Computed values

compound & system & theory & remark & ¹¹⁵In NQCC (C_Q) [MHz] & η (EFG) \\
\hline
a-InGaZnO$_4$ & In atom (bonded to 6 O; 3.66 Å from the defect) at interstitial H (charge -1; as H on metal; nearest metals Zn at 1.6 Å, Zn at 1.7 Å, Ga at 2.5 Å, Ga at 2.8 Å and In at 3.5 Å) & DFT-r2SCAN & such values missed their lab check, which had only other elements; a learned potential made the glass; usually not the lowest form at this charge; includes a lasting rearrangement of the glass & 145 & 0.31 \\